Calculated properties

Calculations on an ordered alloy with Se on 1 of 16 Cu sites in copper (Fm-3m) (Cu15Se, neutral, Im-3m symmetry) with RPBE yield an average lattice parameter a referred to the host unit cell of 3.722 Å.